DFT results

A (100)-oriented film of IrLa$_3$ (with a thickness of about 11 Å) was studied in vdW-DF-C09, where its density of states within about 0.2 eV of the Fermi energy equals 1.264 states/eV per atom.